When YH3 (Fm-3m) is calculated with r²SCAN, the ratio of absorption cross-section to particle volume for a small sphere suspended in water at wavelengths of 400 to 700 nm is 13 μm²/μm³ and the ratio of absorption cross-section to particle volume for a small sphere suspended in water at wavelengths of 700 to 1350 nm is 3.9 μm²/μm³. When Rh$_{5}$AuZn$_{6}$ (Immm) is calculated with r²SCAN, the ratio of absorption cross-section to particle volume for a small sphere suspended in water at wavelengths of 400 to 700 nm is 19 μm²/μm³ and the ratio of absorption cross-section to particle volume for a small sphere suspended in water at wavelengths of 700 to 1350 nm is 6.9 μm²/μm³. We ran r²SCAN on Mg5Ga2Sn2 (Cmce) and found that its ratio of absorption cross-section to particle volume for a small sphere suspended in water at wavelengths of 400 to 700 nm is 9.9 μm²/μm³ and its ratio of absorption cross-section to particle volume for a small sphere suspended in water at wavelengths of 700 to 1350 nm is 2.2 μm²/μm³. We ran r2SCAN+rVV10 on NdSb (Fm-3m) and found that its ratio of absorption cross-section to particle volume for a small sphere suspended in water at wavelengths of 400 to 700 nm is 13 μm²/μm³ and its ratio of absorption cross-section to particle volume for a small sphere suspended in water at wavelengths of 700 to 1350 nm is 5.9 μm²/μm³. We ran r²SCAN on Mg$_{3}$Rh$_{2}$ (I4/mmm) and found that its ratio of absorption cross-section to particle volume for a small sphere suspended in water at wavelengths of 400 to 700 nm is 23 μm²/μm³ and its ratio of absorption cross-section to particle volume for a small sphere suspended in water at wavelengths of 700 to 1350 nm is 6.3 μm²/μm³. When Fe3Ir (P4/mmm) is calculated with r²SCAN, the ratio of absorption cross-section to particle volume for a small sphere suspended in water at wavelengths of 400 to 700 nm is 13 μm²/μm³ and the ratio of absorption cross-section to particle volume for a small sphere suspended in water at wavelengths of 700 to 1350 nm is 5.3 μm²/μm³. We ran r²SCAN on TaReSi (P$\bar{6}$2m) and found that its ratio of absorption cross-section to particle volume for a small sphere suspended in water at wavelengths of 400 to 700 nm is 7.7 μm²/μm³ and its ratio of absorption cross-section to particle volume for a small sphere suspended in water at wavelengths of 700 to 1350 nm is 5.4 μm²/μm³. When Y$_{4}$Ru$_{3}$Pd (P4/mmm) is calculated with r²SCAN, the ratio of absorption cross-section to particle volume for a small sphere suspended in water at wavelengths of 400 to 700 nm is 20 μm²/μm³ and the ratio of absorption cross-section to particle volume for a small sphere suspended in water at wavelengths of 700 to 1350 nm is 6.6 μm²/μm³. We ran r²SCAN on Mn$_{2}$AlSi (I4/mmm) and found that its ratio of absorption cross-section to particle volume for a small sphere suspended in water at wavelengths of 400 to 700 nm is 12 μm²/μm³ and its ratio of absorption cross-section to particle volume for a small sphere suspended in water at wavelengths of 700 to 1350 nm is 4.9 μm²/μm³. When LaAu$_{3}$Ge (Cm) is calculated with r²SCAN, the ratio of absorption cross-section to particle volume for a small sphere suspended in water at wavelengths of 400 to 700 nm is 23 μm²/μm³ and the ratio of absorption cross-section to particle volume for a small sphere suspended in water at wavelengths of 700 to 1350 nm is 4.1 μm²/μm³. When Ag$_{3}$TeSe$_{2}$ (P2$_{1}$/m) is calculated with r2SCAN+rVV10, the ratio of absorption cross-section to particle volume for a small sphere suspended in water at wavelengths of 400 to 700 nm is 12 μm²/μm³ and the ratio of absorption cross-section to particle volume for a small sphere suspended in water at wavelengths of 700 to 1350 nm is 15 μm²/μm³. When CaPdGa2 (Cmcm) is calculated with r²SCAN, the ratio of absorption cross-section to particle volume for a small sphere suspended in water at wavelengths of 400 to 700 nm is 20 μm²/μm³ and the ratio of absorption cross-section to particle volume for a small sphere suspended in water at wavelengths of 700 to 1350 nm is 6.0 μm²/μm³. We ran r²SCAN on Zr2Rh5Ge (Pbam) and found that its ratio of absorption cross-section to particle volume for a small sphere suspended in water at wavelengths of 400 to 700 nm is 8.3 μm²/μm³ and its ratio of absorption cross-section to particle volume for a small sphere suspended in water at wavelengths of 700 to 1350 nm is 3.2 μm²/μm³. We ran r²SCAN on Zr$_{6}$BP$_{2}$ (P$\bar{6}$2m) and found that its ratio of absorption cross-section to particle volume for a small sphere suspended in water at wavelengths of 400 to 700 nm is 15 μm²/μm³ and its ratio of absorption cross-section to particle volume for a small sphere suspended in water at wavelengths of 700 to 1350 nm is 3.3 μm²/μm³. When Pd$_{2}$SnTe (P$\bar{6}$m2) is calculated with r²SCAN, the ratio of absorption cross-section to particle volume for a small sphere suspended in water at wavelengths of 400 to 700 nm is 19 μm²/μm³ and the ratio of absorption cross-section to particle volume for a small sphere suspended in water at wavelengths of 700 to 1350 nm is 4.1 μm²/μm³. We ran r²SCAN on C15 NbBe$_{2}$ and found that its ratio of absorption cross-section to particle volume for a small sphere suspended in water at wavelengths of 400 to 700 nm is 14 μm²/μm³ and its ratio of absorption cross-section to particle volume for a small sphere suspended in water at wavelengths of 700 to 1350 nm is 3.9 μm²/μm³. We ran r²SCAN on Hf$_{3}$Ni$_{2}$Zn$_{9}$ (Immm) and found that its ratio of absorption cross-section to particle volume for a small sphere suspended in water at wavelengths of 400 to 700 nm is 18 μm²/μm³ and its ratio of absorption cross-section to particle volume for a small sphere suspended in water at wavelengths of 700 to 1350 nm is 4.8 μm²/μm³. We ran r²SCAN on Au$_{5}$Sn$_{7}$ (C2/m) and found that its ratio of absorption cross-section to particle volume for a small sphere suspended in water at wavelengths of 400 to 700 nm is 8.2 μm²/μm³ and its ratio of absorption cross-section to particle volume for a small sphere suspended in water at wavelengths of 700 to 1350 nm is 1.8 μm²/μm³. When RhCu (R$\bar{3}$m) is calculated with r²SCAN, the ratio of absorption cross-section to particle volume for a small sphere suspended in water at wavelengths of 400 to 700 nm is 14 μm²/μm³ and the ratio of absorption cross-section to particle volume for a small sphere suspended in water at wavelengths of 700 to 1350 nm is 2.6 μm²/μm³. We ran r²SCAN on BaAu$_{11}$Ga (C2/m) and found that its ratio of absorption cross-section to particle volume for a small sphere suspended in water at wavelengths of 400 to 700 nm is 25 μm²/μm³ and its ratio of absorption cross-section to particle volume for a small sphere suspended in water at wavelengths of 700 to 1350 nm is 3.7 μm²/μm³. When ordered Sr$_{0.5}$Ca$_{0.5}$Pd (P4/mmm) is calculated with r²SCAN, the ratio of absorption cross-section to particle volume for a small sphere suspended in water at wavelengths of 400 to 700 nm is 34 μm²/μm³ and the ratio of absorption cross-section to particle volume for a small sphere suspended in water at wavelengths of 700 to 1350 nm is 4.7 μm²/μm³. When YMg$_{11}$Al (C2/m) is calculated with r²SCAN, the ratio of absorption cross-section to particle volume for a small sphere suspended in water at wavelengths of 400 to 700 nm is 8.6 μm²/μm³ and the ratio of absorption cross-section to particle volume for a small sphere suspended in water at wavelengths of 700 to 1350 nm is 2.4 μm²/μm³. We ran r²SCAN on Ir4PdAl5 (P4/mmm) and found that its ratio of absorption cross-section to particle volume for a small sphere suspended in water at wavelengths of 400 to 700 nm is 20 μm²/μm³ and its ratio of absorption cross-section to particle volume for a small sphere suspended in water at wavelengths of 700 to 1350 nm is 5.6 μm²/μm³. We ran r²SCAN on Fe$_{2}$MnSb (Fm$\bar{3}$m) and found that its ratio of absorption cross-section to particle volume for a small sphere suspended in water at wavelengths of 400 to 700 nm is 15 μm²/μm³ and its ratio of absorption cross-section to particle volume for a small sphere suspended in water at wavelengths of 700 to 1350 nm is 4.9 μm²/μm³.